Calculated properties

BEEF-vdW run on Pd6AuCu2Sn3 [Pmmm], -2.25% biaxial strain in the (010) plane, other dimensions held finished: electronic DOS in a window of about ±0.4 eV centered on the Fermi energy = 0.457 states/eV per atom, strain energy per atom = 15.21 meV per atom, average in-plane stress (tensile positive) = -6.757 GPa
PET-OMat-S (machine-learned potential) run on Ca2GeP2 [Cmc21] (remark: without LO-TO splitting) finished: top zone-centre optical mode = 311 cm-1
SevenNet-0 (machine-learned potential) run on trigonal AlCo5Ni4 [#156] finished: bulk modulus = 172 GPa
DFT (r2SCAN) run on trigonal Cs2NaVI6 [#164] finished: magnetic moment per atom = 0.20 μB per atom
DFT-PBEsol run on Ta3VMn4Co8 [Pm-3m], +1.5% biaxial strain in the (111) plane finished: mean atomic volume = 12.6 Å^3/atom
DFT (r2SCAN) run on tetragonal KV2S2O [#123] finished: density = 3.378 g/cm3, mean nearest-neighbor separation = 2.391 Å, unit cell dimension a = 3.934 Å, unit cell dimension c = 7.021 Å, mean K-site bond distance (CN = 22) = 3.725 Å
DFT-PBEsol run on trigonal CuSnF6 [#163] finished: spin polarization around the Fermi energy = -99.57 %, max. atomic spin moment m_s = 0.774 μB
hybrid DFT (HSE06) run on GaB4As3PSb [P1] finished: calculated electronic band gap = 1.54 eV
hybrid DFT (HSE06) run on PbZn5Se2Te4 [P3m1] finished: mean atomic volume = 29.2 Å^3/atom
hybrid DFT (HSE06) run on reidite (zirconium silicate) [#88], -0.75% (110) biaxial strain finished: calculated electronic band gap = 6.06 eV [experiment: unstrained ZrSiO4 (body-centred tetragonal, I41/amd): band gap 6.5 eV (approximate)]
DFT-PBEsol run on monoclinic ordered FePd2Se0.5S1.5 [#8] finished: calculated electronic band gap = 0.00 eV
r2SCAN+rVV10 run on rhombohedral Mg4Au3Ga [#166] finished: calculated electronic band gap = 0.00 eV
DFT-PBEsol run on NiAs-type vanadium monosulfide [#194] finished: calculated electronic band gap = 0.00 eV
PBEsol+DMFT run on MoAg2Co [Cmcm] finished: maximum dynamically screened moment of a d shell in the paramagnetic state = 0.357 μB, largest unscreened (instantaneous) d-shell local moment = 1.887 μB, quasiparticle mass enhancement = 1.399
DFT-PBEsol run on Cu4GeTe5 [R-3m] finished: mean atomic volume = 20.6 Å^3/atom
hybrid DFT (HSE06) run on monoclinic Ag2CdGeSe3Te [#8], -1% [100] uniaxial strain finished: calculated minimum direct energy gap = 0.780 eV, strain energy per atom = 0.466 meV per atom, uniaxial stress σ (positive in tension) = -0.495 GPa
DFT (r2SCAN) run on Ag3CuCl8 [R-3m] finished: ΔE_f = -0.46 eV per atom
DFT (r2SCAN) run on orthorhombic TaSi5Ge6 [#21] finished: density = 4.733 g/cm3, mean nearest-neighbor separation = 2.420 Å, unit cell dimension a = 5.580 Å, lattice parameter b = 16.97 Å, unit cell dimension c = 5.610 Å, mean Ta-site bond distance (CN = 4) = 2.523 Å
OFR2 run on tetragonal ZrMn2Pd9 [#123] finished: electronic DOS in a window of about ±0.4 eV centered on the Fermi energy = 0.705 states/eV per atom, spin polarization around the Fermi energy = 4.64 %, max. atomic spin moment m_s = 3.948 μB
PET-OMAD-S (machine-learned potential) run on trigonal Rh3Zn2Bi [#164] finished: mean atomic volume = 14.9 Å^3/atom
PET-OMat-S (machine-learned potential) run on cubic Co2GaGe [#225], +1.5% [111] uniaxial strain finished: strain energy per atom = 1.082 meV per atom, uniaxial stress σ (positive in tension) = 1.806 GPa
DFT (r2SCAN) run on rhombohedral CaAu4Sb2 [#166] finished: mean atomic volume = 22.7 Å^3/atom
r2SCAN+D3(BJ) run on triclinic C3H6N8O6 [#2] (remark: without LO-TO splitting) finished: top zone-centre optical mode = 3611 cm-1
hybrid DFT (HSE06) run on orthorhombic NaIn2I3 [#71] finished: unit cell dimension a = 4.777 Å, lattice parameter b = 6.904 Å, unit cell dimension c = 14.78 Å, density = 4.316 g/cm3, mean nearest-neighbor separation = 3.348 Å